Al$_4$As$_3$P (P$\bar{4}$3m) by PBEsol+D3(BJ) => calculated Vickers hardness (empirical relation) 6.202 GPa, polycrystalline longitudinal elastic wave velocity v$_l$ 6.232 km s⁻¹, polycrystalline shear wave velocity 3.436 km s⁻¹, θ$_D$ from the mean sound velocity 408.8 K